At the revPBE+D3 level, EuK2SiSe5 (P21/c) shows a Eu spin moment of 6.76 μB.
According to optB88-vdW, lithium metagermanate (Li2GeO3) (Cmc21) (remark: without LO-TO splitting) has a maximum zone-center phonon frequency (no LO-TO splitting) of 775 cm-1.